DFT results

Calculations on Ba2 Ga1 Pd3 (Pmm2, orthorhombic) with MACE-MPA-0 (machine-learned potential) yield a min. optical phonon freq. at Γ (imag. as negative) of 47.97 cm⁻¹.
With PET-OMat-S (machine-learned potential), we obtain for In2 N7 Sc3 Y2 (R3m, rhombohedral) (-4.5% (0001) biaxial strain) a min. optical phonon freq. at Γ (imag. as negative) of 63.27 cm⁻¹.
With rVV10, we obtain for Cl6 Cu2 Sn1 (R-3, rhombohedral) a min. optical phonon freq. at Γ (imag. as negative) of 56.53 cm⁻¹.
With r2SCAN, we obtain for AgCu2AuSn2 (I4mm) (+3.6% shear strain between [110] and [001]) a min. optical phonon freq. at Γ (imag. as negative) of 45.19 cm⁻¹.
Calculations on Cd3 N2 (P-3m1, trigonal) with r2SCAN yield a min. optical phonon freq. at Γ (imag. as negative) of 76.84 cm⁻¹.
With PBEsol, we obtain for Mg2 O5 Zn3 (I-4m2, tetragonal) (at a pressure of 3 GPa) a min. optical phonon freq. at Γ (imag. as negative) of 76.48 cm⁻¹, an average κ<sub>L</sub> at 300 K of 27.29 W/m·K, a lattice contribution to the thermal conductivity normal to the c axis at 300 K of 32.07 W/m·K and a mean phonon thermal conductivity κ<sub>ph</sub> at 300 K, excluding phonon-isotope scattering of 29.32 W/m·K.
Calculations on Mn2 N1 (P6<sub>3</sub>/mmc, hexagonal) (+3.6% biaxial (0001) strain at constant perpendicular cell length) with PBEsol yield a min. optical phonon freq. at Γ (imag. as negative) of 157.4 cm⁻¹.
Calculations on LaTlSe2 (R-3m) (on the lattice of SmTlSe2) with SevenNet-l3i5 (machine-learned potential) yield a min. optical phonon freq. at Γ (imag. as negative) of 44.02 cm⁻¹.
With MACE-MPA-0 (machine-learned potential), we obtain for Ba2 Ir1 O4 (I4/mmm, tetragonal) (ε_[110] = -0.5%, uniaxial) a min. optical phonon freq. at Γ (imag. as negative) of 80.14 cm⁻¹.
Calculations on Al7 As2 Sb5 (R3m, rhombohedral) (ε_[11-20] = +2%, uniaxial) with HSE06 yield a min. optical phonon freq. at Γ (imag. as negative) of 33.35 cm⁻¹.
Calculations on CsRbAu2Te2Se4 (C2) (-0.5% uniaxial strain along [100]) with PBEsol yield a min. optical phonon freq. at Γ (imag. as negative) of 19.68 cm⁻¹.
Calculations on Fe1 O3 Ti1 (Amm2, orthorhombic) with SevenNet-0 (machine-learned potential) yield a min. optical phonon freq. at Γ (imag. as negative) of 40.45 cm⁻¹.